Calculated properties

At the r2SCAN ΔSCF level, a Ga atom (with a share of the trapped electrons; neighbours O at 1.84, 1.95 and 2.07 Å; nearest metal Ga at 2.64 Å; 1.54 Å from the defect) at an O vacancy (charge 0; the missing O was bonded to 3 Ga; nearest metals Ga at 1.4 Å, Ga at 1.5 Å, Ga at 2.8 Å, Ga at 3.4 Å and Ga at 3.6 Å) in amorphous Ga-Zn oxide (Ga:Zn = 2:1) (remark: not checked against measurements; a learned potential made the glass; includes a lasting rearrangement of the glass) shows a Ga 2p core-level binding energy shift relative to the Ga average in the defect-free film of -0.42 eV.